Relaxed structures from a DFT study of CH3CHC adsorbed on Al-terminated D023-ZrAl3(110)

They can include metastable forms and reference structures, such as a clean host or a free molecule. Learned potentials proposed many of the starting structures, and made any amorphous part.

A slab (Al66C3H4Zr18), relaxed in rev-vdW-DF2 with the first 48 atoms held:
91
Lattice="12.1265 0 0 -0.2084 12.1247 0 0 0 25" pbc="T T F"
Al 6.063 0 6
Al 0.993 1.01 6
Al 8.05 2.021 6
Al 2.979 3.031 6
Al 10.036 4.042 6
Al 4.966 5.052 6
Al -0.104 6.062 6
Al 6.952 7.073 6
Al 1.882 8.083 6
Al 8.938 9.094 6
Al 3.869 10.104 6
Al 10.925 11.114 6
Al 3.529 0.505 7.417
Zr 10.662 1.439 7.417
Zr 5.437 2.602 7.417
Al 0.444 3.537 7.417
Al 7.502 4.546 7.417
Zr 2.508 5.481 7.417
Zr 9.41 6.644 7.417
Al 4.416 7.579 7.417
Al 11.474 8.588 7.417
Zr 6.481 9.523 7.417
Zr 1.256 10.685 7.417
Al 8.389 11.62 7.417
Al 6.063 0 8.834
Al 0.993 1.01 8.834
Al 8.05 2.021 8.834
Al 2.979 3.031 8.834
Al 10.036 4.042 8.834
Al 4.966 5.052 8.834
Al -0.104 6.062 8.834
Al 6.952 7.073 8.834
Al 1.882 8.083 8.834
Al 8.938 9.094 8.834
Al 3.869 10.104 8.834
Al 10.925 11.114 8.834
Zr 3.451 0.581 10.25
Al 10.584 1.516 10.25
Al 5.515 2.525 10.25
Zr 0.522 3.46 10.25
Zr 7.423 4.623 10.25
Al 2.43 5.558 10.25
Al 9.488 6.567 10.25
Zr 4.495 7.502 10.25
Zr 11.396 8.665 10.25
Al 6.403 9.599 10.25
Al 1.334 10.608 10.25
Zr 8.467 11.543 10.25
Al 8.043 2.019 11.634
Al 10.038 4.049 11.582
Al -0.099 6.067 11.582
Al 1.879 8.078 11.583
Al 3.864 10.102 11.583
Al 6.066 0.006 11.655
Al 1.013 1.024 11.72
Al 2.981 3.014 11.707
Al 4.988 5.05 11.72
Al 6.94 7.054 11.72
Al 8.95 9.114 11.714
Al 10.906 11.103 11.713
Zr 10.66 1.452 13.039
Zr 9.43 6.662 13.039
Zr 6.468 9.522 13.041
Zr 1.241 10.665 13.041
Zr 2.514 5.475 13.055
Zr 5.468 2.573 13.153
Al 8.441 11.568 13.342
Al 3.454 0.528 13.369
Al 0.501 3.476 13.39
Al 7.477 4.628 13.365
Al 4.482 7.515 13.395
Al 11.4 8.662 13.439
Al 10.072 4.094 14.235
Al -0.092 6.072 14.234
Al 1.873 8.069 14.236
Al 3.819 10.061 14.235
Al 8.213 2.098 14.329
Al 5.788 11.942 14.379
Al 0.992 1.01 14.527
Al 2.947 3.006 14.498
Al 4.993 5.077 14.531
Al 6.954 7.071 14.534
Al 8.932 9.131 14.546
Al 10.888 11.12 14.544
C 6.521 1.54 15.156
C 5.782 2.337 16.014
H 6.191 3.319 16.317
H 4.17 0.967 16.532
C 4.708 1.835 16.945
H 3.978 2.613 17.225
H 5.193 1.51 17.885

A slab (Al66C3H4Zr18), relaxed in rev-vdW-DF2 with the first 48 atoms held:
91
Lattice="12.1265 0 0 -0.2084 12.1247 0 0 0 25" pbc="T T F"
Al 6.063 0 6
Al 0.993 1.01 6
Al 8.05 2.021 6
Al 2.979 3.031 6
Al 10.036 4.042 6
Al 4.966 5.052 6
Al -0.104 6.062 6
Al 6.952 7.073 6
Al 1.882 8.083 6
Al 8.938 9.094 6
Al 3.869 10.104 6
Al 10.925 11.114 6
Al 3.529 0.505 7.417
Zr 10.662 1.439 7.417
Zr 5.437 2.602 7.417
Al 0.444 3.537 7.417
Al 7.502 4.546 7.417
Zr 2.508 5.481 7.417
Zr 9.41 6.644 7.417
Al 4.416 7.579 7.417
Al 11.474 8.588 7.417
Zr 6.481 9.523 7.417
Zr 1.256 10.685 7.417
Al 8.389 11.62 7.417
Al 6.063 0 8.834
Al 0.993 1.01 8.834
Al 8.05 2.021 8.834
Al 2.979 3.031 8.834
Al 10.036 4.042 8.834
Al 4.966 5.052 8.834
Al -0.104 6.062 8.834
Al 6.952 7.073 8.834
Al 1.882 8.083 8.834
Al 8.938 9.094 8.834
Al 3.869 10.104 8.834
Al 10.925 11.114 8.834
Zr 3.451 0.581 10.25
Al 10.584 1.516 10.25
Al 5.515 2.525 10.25
Zr 0.522 3.46 10.25
Zr 7.423 4.623 10.25
Al 2.43 5.558 10.25
Al 9.488 6.567 10.25
Zr 4.495 7.502 10.25
Zr 11.396 8.665 10.25
Al 6.403 9.599 10.25
Al 1.334 10.608 10.25
Zr 8.467 11.543 10.25
Al 8.042 2.017 11.579
Al 10.029 4.042 11.643
Al 12.019 6.046 11.614
Al 1.878 8.087 11.583
Al 3.872 10.105 11.583
Al 5.853 12.119 11.583
Al 1.006 1.034 11.714
Al 2.959 3.023 11.717
Al 4.984 5.067 11.72
Al 6.951 7.053 11.722
Al 8.959 9.103 11.723
Al 10.913 11.098 11.72
Zr 10.651 1.437 13.042
Zr 5.426 2.586 13.039
Zr 2.513 5.497 13.045
Zr 1.277 10.709 13.037
Zr 9.473 6.607 13.133
Zr 6.486 9.52 13.053
Al 3.456 0.584 13.436
Al 0.474 3.519 13.36
Al 7.432 4.57 13.356
Al 4.501 7.508 13.419
Al 11.441 8.69 13.379
Al 8.462 11.542 13.401
Al 7.998 1.972 14.228
Al 1.929 8.145 14.231
Al 3.884 10.117 14.233
Al 5.849 12.112 14.234
Al 0.043 6.204 14.304
Al 9.954 3.858 14.354
Al 0.989 1.055 14.541
Al 2.94 3.045 14.546
Al 4.984 5.052 14.538
Al 6.957 7.033 14.538
Al 8.97 9.116 14.54
Al 10.93 11.115 14.542
C 10.34 5.639 15.09
C 10.977 6.009 16.262
H 11.062 7.087 16.507
H 11.492 4.055 17.034
C 11.379 5.092 17.386
H 0.192 5.417 17.859
H 10.602 5.102 18.172

A slab (Al66C3H4Zr18), relaxed in rev-vdW-DF2 with the first 48 atoms held:
91
Lattice="12.1265 0 0 -0.2084 12.1247 0 0 0 25" pbc="T T F"
Al 6.063 0 6
Al 0.993 1.01 6
Al 8.05 2.021 6
Al 2.979 3.031 6
Al 10.036 4.042 6
Al 4.966 5.052 6
Al -0.104 6.062 6
Al 6.952 7.073 6
Al 1.882 8.083 6
Al 8.938 9.094 6
Al 3.869 10.104 6
Al 10.925 11.114 6
Al 3.529 0.505 7.417
Zr 10.662 1.439 7.417
Zr 5.437 2.602 7.417
Al 0.444 3.537 7.417
Al 7.502 4.546 7.417
Zr 2.508 5.481 7.417
Zr 9.41 6.644 7.417
Al 4.416 7.579 7.417
Al 11.474 8.588 7.417
Zr 6.481 9.523 7.417
Zr 1.256 10.685 7.417
Al 8.389 11.62 7.417
Al 6.063 0 8.834
Al 0.993 1.01 8.834
Al 8.05 2.021 8.834
Al 2.979 3.031 8.834
Al 10.036 4.042 8.834
Al 4.966 5.052 8.834
Al -0.104 6.062 8.834
Al 6.952 7.073 8.834
Al 1.882 8.083 8.834
Al 8.938 9.094 8.834
Al 3.869 10.104 8.834
Al 10.925 11.114 8.834
Zr 3.451 0.581 10.25
Al 10.584 1.516 10.25
Al 5.515 2.525 10.25
Zr 0.522 3.46 10.25
Zr 7.423 4.623 10.25
Al 2.43 5.558 10.25
Al 9.488 6.567 10.25
Zr 4.495 7.502 10.25
Zr 11.396 8.665 10.25
Al 6.403 9.599 10.25
Al 1.334 10.608 10.25
Zr 8.467 11.543 10.25
Al 8.046 2.035 11.581
Al 10.034 4.057 11.584
Al 12.01 6.066 11.569
Al 1.869 8.088 11.581
Al 3.873 10.105 11.582
Al 5.855 12.121 11.582
Al 1.005 1.03 11.717
Al 2.96 3.019 11.716
Al 4.972 5.056 11.716
Al 10.922 11.11 11.715
Al 6.944 7.052 11.77
Al 8.961 9.105 11.78
Zr 10.649 1.459 13.043
Zr 5.429 2.575 13.035
Zr 2.491 5.494 13.042
Zr 6.445 9.558 13.015
Zr 1.282 10.693 13.036
Zr 9.395 6.655 13.189
Al 7.404 4.576 13.349
Al 11.436 8.684 13.349
Al 3.459 0.573 13.413
Al 0.496 3.486 13.416
Al 4.443 7.543 13.369
Al 8.426 11.594 13.371
Al 8.033 2.02 14.24
Al 10.014 4.024 14.231
Al -0.08 6.084 14.207
Al 1.884 8.1 14.24
Al 3.872 10.114 14.236
Al 5.847 12.122 14.236
Al 1.001 1.028 14.544
Al 2.963 3.023 14.543
Al 4.947 5.033 14.533
Al 10.944 11.138 14.533
Al 6.796 6.996 14.598
Al 9.01 9.268 14.64
C 8.57 7.477 15.359
C 9.304 6.688 16.21
H 8.927 5.684 16.476
H 10.963 8.026 16.607
C 10.467 7.146 17.044
H 11.21 6.349 17.21
H 10.088 7.434 18.042

A slab (Al66C3H4Zr18), relaxed in rev-vdW-DF2 with the first 48 atoms held:
91
Lattice="12.1265 0 0 -0.2084 12.1247 0 0 0 25" pbc="T T F"
Al 6.063 0 6
Al 0.993 1.01 6
Al 8.05 2.021 6
Al 2.979 3.031 6
Al 10.036 4.042 6
Al 4.966 5.052 6
Al -0.104 6.062 6
Al 6.952 7.073 6
Al 1.882 8.083 6
Al 8.938 9.094 6
Al 3.869 10.104 6
Al 10.925 11.114 6
Al 3.529 0.505 7.417
Zr 10.662 1.439 7.417
Zr 5.437 2.602 7.417
Al 0.444 3.537 7.417
Al 7.502 4.546 7.417
Zr 2.508 5.481 7.417
Zr 9.41 6.644 7.417
Al 4.416 7.579 7.417
Al 11.474 8.588 7.417
Zr 6.481 9.523 7.417
Zr 1.256 10.685 7.417
Al 8.389 11.62 7.417
Al 6.063 0 8.834
Al 0.993 1.01 8.834
Al 8.05 2.021 8.834
Al 2.979 3.031 8.834
Al 10.036 4.042 8.834
Al 4.966 5.052 8.834
Al -0.104 6.062 8.834
Al 6.952 7.073 8.834
Al 1.882 8.083 8.834
Al 8.938 9.094 8.834
Al 3.869 10.104 8.834
Al 10.925 11.114 8.834
Zr 3.451 0.581 10.25
Al 10.584 1.516 10.25
Al 5.515 2.525 10.25
Zr 0.522 3.46 10.25
Zr 7.423 4.623 10.25
Al 2.43 5.558 10.25
Al 9.488 6.567 10.25
Zr 4.495 7.502 10.25
Zr 11.396 8.665 10.25
Al 6.403 9.599 10.25
Al 1.334 10.608 10.25
Zr 8.467 11.543 10.25
Al 6.063 0 11.584
Al 8.042 2.027 11.587
Al 10.031 4.049 11.587
Al -0.104 6.062 11.584
Al 1.888 8.076 11.587
Al 3.876 10.099 11.587
Al 1.003 1.021 11.721
Al 2.97 3.022 11.721
Al 8.948 9.104 11.722
Al 10.915 11.104 11.721
Al 4.99 5.076 11.766
Al 6.929 7.049 11.766
Zr 5.435 2.589 13.045
Zr 2.495 5.48 13.045
Zr 9.424 6.645 13.045
Zr 6.481 9.537 13.045
Zr 1.276 10.666 13.05
Zr 10.642 1.46 13.05
Al 7.443 4.603 13.34
Al 4.472 7.524 13.335
Al 3.463 0.556 13.412
Al 0.495 3.473 13.412
Al 11.422 8.653 13.413
Al 8.455 11.57 13.413
Al 6.063 0.001 14.228
Al 8.032 2.026 14.25
Al 10.031 4.059 14.25
Al -0.104 6.062 14.228
Al 1.886 8.067 14.25
Al 3.885 10.101 14.25
Al 0.993 1.011 14.527
Al 2.944 2.996 14.537
Al 8.974 9.13 14.541
Al 10.924 11.114 14.528
Al 4.876 4.968 14.702
Al 7.033 7.161 14.693
C 5.973 6.054 15.929
C 6.002 6.045 17.278
H 4.516 4.506 17.597
H 6.684 6.72 17.823
C 5.17 5.177 18.176
H 5.806 4.56 18.833
H 4.536 5.788 18.842
